DFT results

r²SCAN+rVV10 predicts that orthorhombic SrLa3Se4 in Cmmm, No. 65 has a second-order elastic constant C11 of 114 GPa, a second-order elastic constant C12 of 17.4 GPa, a second-order elastic constant C13 of 72.2 GPa, a second-order elastic constant C22 of 170 GPa, a second-order elastic constant C23 of 16.5 GPa and a second-order elastic constant C33 of 114 GPa.

r²SCAN+rVV10 gives rhombohedral MgWO3(TeO3) in R3, No. 146 a second-order elastic constant C11 of 138 GPa, a second-order elastic constant C12 of 34.1 GPa, a second-order elastic constant C13 of 13.3 GPa, a second-order elastic constant C33 of 64.0 GPa, a second-order elastic constant C44 of 20.1 GPa and a second-order elastic constant C14 of 1.2 GPa.

r²SCAN+rVV10 gives rhombohedral CdAlSbTe in R3m, No. 160 a second-order elastic constant C11 of 81.9 GPa, a second-order elastic constant C12 of 33.2 GPa, a second-order elastic constant C13 of 30.2 GPa, a second-order elastic constant C33 of 94.3 GPa, a second-order elastic constant C44 of 19.0 GPa and a second-order elastic constant C14 of -6.8 GPa.

r²SCAN+rVV10 gives triclinic AgC2N2H4S in P-1, No. 2 a second-order elastic constant C44 of 6.1 GPa, a second-order elastic constant C55 of 19.4 GPa, a second-order elastic constant C66 of 6.8 GPa, a second-order elastic constant C14 of -0.8 GPa, a second-order elastic constant C15 of -17.7 GPa and a second-order elastic constant C16 of -2.4 GPa.